Calculated properties

ωB97M-V/SMD//B3LYP-D4 predicts that water-induced Ge–Si bond scission in aqueous Ge(SiH3)(OH)F-SiH3 (a molecular model of SiGe) (model with 3 extra explicit waters, reacting associatively in pure water) (remark: this method missed its lab check) has an Eel(product complex) − Eel(separated reactants) of -48.8 kJ/mol.
ωB97M-V/SMD//B3LYP-D4 predicts that the aqueous oxidation of the Si-Si bond of SiF3-SiH2OH (a cluster model of silicon) by H2O2 (3 further explicit waters, etchant at 1 mol/L, multistep oxidation) (remark: this method missed its lab check) has an Eel(product complex) − Eel(separated reactants) of -642.6 kJ/mol.